- SrCa2Ag2Al7 in R-3m: r²SCAN bulk modulus 68 GPa
- W2Mo5 in R-3m: r²SCAN bulk modulus 286 GPa